According to r2SCAN+rVV10, 1-hexene adsorbed on bare Cu(111) (0.88 nm² cell) has a shortest distance from the molecule's C to the surface's Cu of 2.31 Å and a net Bader charge of the adsorbed molecule of -0.02 e.